First-principles data

Q: What does DFT (r2SCAN) give for the (10-13) surface of Cu2ZrSn (P63/mmc)?
A: The work function is 4.14 eV.

Task: estimate the the RPA on formation and cohesion (on r2SCAN's orbitals) result for LiCs$_2$SbCl$_6$ (Fm$\bar{3}$m, #225).
Answer: RPA formation energy -1.77 eV/atom